First-principles data

With RPBE, we obtain for Zn_5 on W(110)-(2×1)-O (0.5 ML, threefold hollow sites) (lowest-energy structure found, unreacted with the surface) (remark: the same calculation in r2SCAN+rVV10 missed its lab check; a larger cell may hold a lower, longer shape; the flat form isn't level) an energy gain per atom on clustering of isolated adatoms (positive if clustering is favorable) of 0.15 eV, a binding energy of one atom to the rest of the adsorbed cluster, relative to an isolated adatom (positive if bound) of 0.23 eV, a formation energy per atom relative to the bulk metal of 0.22 eV, an E_bind per atom, free-atom reference (positive = stable) of 0.52 eV and a fragmentation energy into adsorbed clusters of 3 and 2 atoms of 0.03 eV.
Calculations on a 5-atom Cu cluster on bare GaAs(110) (lowest form found, unreacted with the surface) with r²SCAN+rVV10 (remark: this method missed its lab check; may include a change of the surface itself; an atom lies within the surface; the intact adatom is only metastable) yield an energy gain per atom on clustering of isolated adatoms (positive if clustering is favorable) of 0.71 eV.
Calculations on an adsorbed manganese cluster of 5 atoms on clean GaN(10-10) (lowest-energy structure found, unreacted with the surface) with rev-vdW-DF2 (remark: the same calculation in r2SCAN+rVV10 missed its lab check; the intact adatom is only metastable) yield an energy gain per atom on clustering of isolated adatoms (positive if clustering is favorable) of 0.49 eV and a binding energy of one atom to the rest of the adsorbed cluster, relative to an isolated adatom (positive if bound) of 0.94 eV.
With rev-vdW-DF2, we obtain for Co4 supported on trimethylsilylated α-cristobalite SiO2(101) with OSiMe3 and OH surface densities of 2.4 and 2.4 nm⁻², respectively (lowest-energy structure found, unreacted with the surface) (remark: the same calculation in r2SCAN+rVV10 missed its lab check; may include a change of the surface itself; an atom lies within the surface; rests on an intact structure that is metastable against reacting with the surface) an energy gain per atom on clustering of isolated adatoms (positive if clustering is favorable) of 1.97 eV, a binding energy of one atom to the rest of the adsorbed cluster, relative to an isolated adatom (positive if bound) of 2.69 eV, a formation energy per atom relative to the bulk metal of 2.62 eV, an E_bind per atom, free-atom reference (positive = stable) of 2.55 eV and a fragmentation energy into adsorbed clusters of 2 and 2 atoms of 2.86 eV.
Calculations on Al_4 adsorbed on C54-phase TiSi2(001), clean surface (lowest-energy structure found, unreacted with the surface) with RPBE (remark: the same calculation in r2SCAN+rVV10 missed its lab check; rests on an intact structure that is metastable against reacting with the surface; the thin slab distorts; the surface is metastable, as it has a lower form) yield an energy gain per atom on clustering of isolated adatoms (positive if clustering is favorable) of 0.39 eV and a binding energy of one atom to the rest of the adsorbed cluster, relative to an isolated adatom (positive if bound) of 0.43 eV.
Calculations on a 3-atom Zn cluster on CH3-terminated Si(111), with one CH3 per top-layer Si atom (lowest-energy structure found, unreacted with the surface) with PBEsol (remark: the same calculation in r2SCAN+rVV10 missed its lab check; may include a change of the surface itself) yield an energy gain per atom on clustering of isolated adatoms (positive if clustering is favorable) of 0.20 eV, a binding energy of one atom to the rest of the adsorbed cluster, relative to an isolated adatom (positive if bound) of 0.46 eV, a formation energy per atom relative to the bulk metal of 1.34 eV and an E_bind per atom, free-atom reference (positive = stable) of 0.24 eV.
With rev-vdW-DF2, we obtain for a 2-atom W cluster on bare Si0.5Ge0.5(100) (p(2×2), tilted dimers) (lowest-energy structure found, surface reactions included) (remark: the same calculation in r2SCAN+rVV10 missed its lab check; may include a change of the surface itself; it reacts with the surface, and a lower structure may well be missing) an energy gain per atom on clustering of isolated adatoms (positive if clustering is favorable) of 0.76 eV.
With r²SCAN+rVV10, we obtain for an adsorbed antimony cluster of 2 atoms on clean RuAl(110) (lowest-energy structure found, unreacted with the surface) (remark: this method missed its lab check; the program warned about an electronic state; the slab's magnetism may be an artefact) an energy gain per atom on clustering of isolated adatoms (positive if clustering is favorable) of 0.01 eV, a binding energy of one atom to the rest of the adsorbed cluster, relative to an isolated adatom (positive if bound) of 0.03 eV and an E_bind per atom, free-atom reference (positive = stable) of 4.36 eV.
With PBEsol, we obtain for Bi ad-cluster of 2 atoms on Rh(111) (lowest-energy structure found, unreacted with the surface) (remark: the same calculation in r2SCAN+rVV10 missed its lab check) an energy gain per atom on clustering of isolated adatoms (positive if clustering is favorable) of 0.01 eV, a binding energy of one atom to the rest of the adsorbed cluster, relative to an isolated adatom (positive if bound) of 0.02 eV and an E_bind per atom, free-atom reference (positive = stable) of 4.66 eV.
Calculations on a 2-atom W cluster on bare β-Si3N4(0001) (lowest form found, unreacted with the surface) with HSE06+D3(BJ)//r²SCAN+rVV10 (remark: the same calculation in r2SCAN+rVV10 missed its lab check; the intact adatom is only metastable; rests on an intact structure that is metastable against reacting with the surface; the surface is metastable, as it has a lower form; the flat form isn't level) yield an energy gain per atom on clustering of isolated adatoms (positive if clustering is favorable) of -0.16 eV and a binding energy of one atom to the rest of the adsorbed cluster, relative to an isolated adatom (positive if bound) of -0.31 eV.
With r²SCAN+rVV10, we obtain for Bi_4 on Mo(110)-(2×1)-O (0.5 ML, threefold hollow sites) (lowest-energy structure found, unreacted with the surface) (remark: this method missed its lab check; a larger cell may hold a lower, longer shape; the flat form isn't level) an energy gain per atom on clustering of isolated adatoms (positive if clustering is favorable) of -0.16 eV, a binding energy of one atom to the rest of the adsorbed cluster, relative to an isolated adatom (positive if bound) of -0.48 eV, an E_bind per atom, free-atom reference (positive = stable) of 2.76 eV and a fragmentation energy into adsorbed clusters of 2 and 2 atoms of -0.51 eV.
With PBEsol, we obtain for an adsorbed rhenium cluster of 4 atoms on clean TiC(100) (lowest-energy structure found, unreacted with the surface) (remark: the same calculation in r2SCAN+rVV10 missed its lab check) an energy gain per atom on clustering of isolated adatoms (positive if clustering is favorable) of 1.48 eV, a binding energy of one atom to the rest of the adsorbed cluster, relative to an isolated adatom (positive if bound) of 3.59 eV, a formation energy per atom relative to the bulk metal of 1.80 eV, an E_bind per atom, free-atom reference (positive = stable) of 6.99 eV and a fragmentation energy into adsorbed clusters of 2 and 2 atoms of 4.53 eV.
Calculations on a 2-atom Mn cluster on Ta(110) (lowest form found, unreacted with the surface) with RPBE (remark: the same calculation in r2SCAN+rVV10 missed its lab check) yield an energy gain per atom on clustering of isolated adatoms (positive if clustering is favorable) of 0.03 eV, a binding energy of one atom to the rest of the adsorbed cluster, relative to an isolated adatom (positive if bound) of 0.06 eV and an E_bind per atom, free-atom reference (positive = stable) of 3.04 eV.
With PBEsol, we obtain for Mg ad-cluster of 3 atoms on Ir(111) (lowest-energy structure found, unreacted with the surface) (remark: the same calculation in r2SCAN+rVV10 missed its lab check) an energy gain per atom on clustering of isolated adatoms (positive if clustering is favorable) of -0.10 eV, a binding energy of one atom to the rest of the adsorbed cluster, relative to an isolated adatom (positive if bound) of -0.08 eV, a formation energy per atom relative to the bulk metal of -1.00 eV and an E_bind per atom, free-atom reference (positive = stable) of 2.72 eV.
Calculations on an adsorbed nickel cluster of 5 atoms on clean RuO2(110) (lowest-energy structure found, unreacted with the surface) with RPBE (remark: the same calculation in r2SCAN+rVV10 missed its lab check; the slab's magnetism may be an artefact) yield an energy gain per atom on clustering of isolated adatoms (positive if clustering is favorable) of 0.69 eV, a binding energy of one atom to the rest of the adsorbed cluster, relative to an isolated adatom (positive if bound) of 1.24 eV, a formation energy per atom relative to the bulk metal of 0.81 eV and an E_bind per atom, free-atom reference (positive = stable) of 3.32 eV.
With r²SCAN+rVV10, we obtain for Zn_5 on NH-terminated TiN(111), NH filling every site of the next N layer (lowest-energy structure found, unreacted with the surface) (remark: this method missed its lab check; an idealized termination) an energy gain per atom on clustering of isolated adatoms (positive if clustering is favorable) of 0.44 eV, a binding energy of one atom to the rest of the adsorbed cluster, relative to an isolated adatom (positive if bound) of 0.64 eV, a formation energy per atom relative to the bulk metal of 1.04 eV and an E_bind per atom, free-atom reference (positive = stable) of 0.64 eV.
With rev-vdW-DF2, we obtain for Re_5 on clean monoclinic HfO2(-111) (lowest-energy structure found, unreacted with the surface) (remark: the same calculation in r2SCAN+rVV10 missed its lab check; rests on an intact structure that is metastable against reacting with the surface) an energy gain per atom on clustering of isolated adatoms (positive if clustering is favorable) of 3.16 eV, a binding energy of one atom to the rest of the adsorbed cluster, relative to an isolated adatom (positive if bound) of 4.50 eV and a fragmentation energy into adsorbed clusters of 3 and 2 atoms of 5.34 eV.
Calculations on a cluster of 5 molybdenum atoms on the bare La2O3(0001) surface, hexagonal polymorph (lowest-energy structure found, unreacted with the surface) with PBEsol (remark: the same calculation in r2SCAN+rVV10 missed its lab check) yield an energy gain per atom on clustering of isolated adatoms (positive if clustering is favorable) of 3.36 eV, a formation energy per atom relative to the bulk metal of 2.62 eV, an E_bind per atom, free-atom reference (positive = stable) of 4.50 eV and a fragmentation energy into adsorbed clusters of 3 and 2 atoms of 3.18 eV.
With PBEsol, we obtain for Pt2 cluster adsorbed on monolayer MoSe2 (lowest-energy structure found, unreacted with the surface) (remark: the same calculation in r2SCAN+rVV10 missed its lab check; the flat form isn't level) an energy gain per atom on clustering of isolated adatoms (positive if clustering is favorable) of 0.05 eV, a binding energy of one atom to the rest of the adsorbed cluster, relative to an isolated adatom (positive if bound) of 0.09 eV and a formation energy per atom relative to the bulk metal of 2.94 eV.
With r²SCAN+rVV10, we obtain for tin cluster (n = 4) on a bare WC(0001) substrate with an tungsten-terminated surface (lowest-energy structure found, unreacted with the surface) (remark: this method missed its lab check; a larger cell may hold a lower, longer shape) an energy gain per atom on clustering of isolated adatoms (positive if clustering is favorable) of 0.46 eV, a binding energy of one atom to the rest of the adsorbed cluster, relative to an isolated adatom (positive if bound) of 0.50 eV, an E_bind per atom, free-atom reference (positive = stable) of 4.66 eV and a fragmentation energy into adsorbed clusters of 2 and 2 atoms of 0.57 eV.
With RPBE, we obtain for an adsorbed indium cluster of 6 atoms on clean TaC(100) (lowest-energy structure found, unreacted with the surface) (remark: the same calculation in r2SCAN+rVV10 missed its lab check; a larger cell may hold a lower, longer shape) an energy gain per atom on clustering of isolated adatoms (positive if clustering is favorable) of 0.31 eV, a binding energy of one atom to the rest of the adsorbed cluster, relative to an isolated adatom (positive if bound) of 0.30 eV, an E_bind per atom, free-atom reference (positive = stable) of 2.01 eV, a fragmentation energy into adsorbed clusters of 4 and 2 atoms of 0.04 eV and a fragmentation energy into adsorbed clusters of 3 and 3 atoms of 0.25 eV.
Calculations on Fe ad-cluster of 2 atoms on Cu(111) (lowest-energy structure found, unreacted with the surface) with r²SCAN+rVV10 (remark: this method missed its lab check) yield an energy gain per atom on clustering of isolated adatoms (positive if clustering is favorable) of 0.17 eV, a binding energy of one atom to the rest of the adsorbed cluster, relative to an isolated adatom (positive if bound) of 0.34 eV, a formation energy per atom relative to the bulk metal of 1.70 eV and an E_bind per atom, free-atom reference (positive = stable) of 3.19 eV.
With r²SCAN+rVV10, we obtain for Ir_2 on clean monoclinic WO3(001) (lowest-energy structure found, unreacted with the surface) (remark: this method missed its lab check; an atom lies within the surface) an energy gain per atom on clustering of isolated adatoms (positive if clustering is favorable) of 0.34 eV, a binding energy of one atom to the rest of the adsorbed cluster, relative to an isolated adatom (positive if bound) of 0.68 eV, a formation energy per atom relative to the bulk metal of 3.42 eV and an E_bind per atom, free-atom reference (positive = stable) of 4.16 eV.
With PBEsol, we obtain for a 5-atom Mn cluster on Ru(0001), with a full layer of H in fcc hollows (lowest form found, unreacted with the surface) (remark: the same calculation in r2SCAN+rVV10 missed its lab check; a larger cell may hold a lower, longer shape; rests on an intact structure that is metastable against reacting with the surface) an energy gain per atom on clustering of isolated adatoms (positive if clustering is favorable) of 0.50 eV, a binding energy of one atom to the rest of the adsorbed cluster, relative to an isolated adatom (positive if bound) of 0.73 eV, an E_bind per atom, free-atom reference (positive = stable) of 3.52 eV and a fragmentation energy into adsorbed clusters of 3 and 2 atoms of 0.91 eV.
With r²SCAN+rVV10, we obtain for an adsorbed zinc cluster of 5 atoms on clean ZrN(100) (lowest-energy structure found, unreacted with the surface) (remark: this method missed its lab check; a larger cell may hold a lower, longer shape) an energy gain per atom on clustering of isolated adatoms (positive if clustering is favorable) of 0.34 eV, a formation energy per atom relative to the bulk metal of 0.42 eV, an E_bind per atom, free-atom reference (positive = stable) of 1.27 eV and a fragmentation energy into adsorbed clusters of 3 and 2 atoms of 0.84 eV.
With r²SCAN+rVV10, we obtain for Bi6/MoS2 monolayer, freestanding, with 1 in 16 top S atoms vacant (lowest-energy structure found, unreacted with the surface) (remark: this method missed its lab check; each separated part has a vacancy of its own) an energy gain per atom on clustering of isolated adatoms (positive if clustering is favorable) of -0.57 eV, a binding energy of one atom to the rest of the adsorbed cluster, relative to an isolated adatom (positive if bound) of -0.41 eV, a fragmentation energy into adsorbed clusters of 4 and 2 atoms of 1.17 eV and a fragmentation energy into adsorbed clusters of 3 and 3 atoms of 1.87 eV.
With r²SCAN+rVV10, we obtain for a 4-atom Au cluster on bare CoSi2(111), ending in a Si-Co-Si trilayer (lowest form found, unreacted with the surface) (remark: this method missed its lab check) an energy gain per atom on clustering of isolated adatoms (positive if clustering is favorable) of -0.34 eV, a binding energy of one atom to the rest of the adsorbed cluster, relative to an isolated adatom (positive if bound) of -0.30 eV, a formation energy per atom relative to the bulk metal of 0.00 eV, an E_bind per atom, free-atom reference (positive = stable) of 3.82 eV and a fragmentation energy into adsorbed clusters of 2 and 2 atoms of 0.00 eV.
Calculations on In2 cluster adsorbed on monolayer MoTe2 (lowest-energy structure found, unreacted with the surface) with HSE06+D3(BJ)//r²SCAN+rVV10 (remark: the same calculation in r2SCAN+rVV10 missed its lab check) yield an energy gain per atom on clustering of isolated adatoms (positive if clustering is favorable) of 0.00 eV, a binding energy of one atom to the rest of the adsorbed cluster, relative to an isolated adatom (positive if bound) of -0.01 eV and an E_bind per atom, free-atom reference (positive = stable) of 1.74 eV.
Calculations on a 2-atom Re cluster on bare NiSi(010) (Pnma setting, b the shortest axis) (lowest-energy structure found, surface reactions included) with r²SCAN+rVV10 (remark: this method missed its lab check; may include a change of the surface itself; it reacts with the surface, and a lower structure may well be missing; the thin slab distorts; the surface is metastable, as it has a lower form) yield an energy gain per atom on clustering of isolated adatoms (positive if clustering is favorable) of 0.19 eV, a formation energy per atom relative to the bulk metal of 0.76 eV and an E_bind per atom, free-atom reference (positive = stable) of 7.20 eV.
Calculations on a 6-atom Mg cluster on bare rutile TiO2(110) (lowest form found, unreacted with the surface) with HSE06+D3(BJ)//r²SCAN+rVV10 (remark: the same calculation in r2SCAN+rVV10 missed its lab check; a larger cell may hold a lower, longer shape; rests on an intact structure that is metastable against reacting with the surface; the program warned about an electronic state; depends on the slab's thickness) yield an energy gain per atom on clustering of isolated adatoms (positive if clustering is favorable) of 0.24 eV, an E_bind per atom, free-atom reference (positive = stable) of 2.04 eV and a fragmentation energy into adsorbed clusters of 4 and 2 atoms of -0.68 eV.
Calculations on Nb_3 on clean β-Mo2N(001) (lowest-energy structure found, unreacted with the surface) with r²SCAN+rVV10 (remark: this method missed its lab check; rests on an intact structure that is metastable against reacting with the surface; the slab's magnetism may be an artefact) yield an energy gain per atom on clustering of isolated adatoms (positive if clustering is favorable) of 0.52 eV, a binding energy of one atom to the rest of the adsorbed cluster, relative to an isolated adatom (positive if bound) of 0.89 eV, a formation energy per atom relative to the bulk metal of 1.15 eV and an E_bind per atom, free-atom reference (positive = stable) of 5.61 eV.
With PBEsol, we obtain for Pd ad-cluster of 2 atoms on Ti(0001) (lowest-energy structure found, unreacted with the surface) (remark: the same calculation in r2SCAN+rVV10 missed its lab check; the program warned about an electronic state; the slab's magnetism may be an artefact) an energy gain per atom on clustering of isolated adatoms (positive if clustering is favorable) of 0.00 eV, a binding energy of one atom to the rest of the adsorbed cluster, relative to an isolated adatom (positive if bound) of 0.01 eV, a formation energy per atom relative to the bulk metal of -1.00 eV and an E_bind per atom, free-atom reference (positive = stable) of 5.44 eV.